Compound, System, Functional, Remark, "Solute free-surface segregation energy, TiN fracture surface vs bulk Ru substitutional site (negative if favourable) [eV]"
Sn at the coincidence interface of Ru(0001) with N-terminated TiN(111), "one solute atom per 1.01 nm², matched at 16:13 surface cells, rotated by 13.9°, TiN strained by 0.3% and 0.3%", r²SCAN, "not checked against measurements; an idealized interface, with no sites tried inside the TiN", -2.48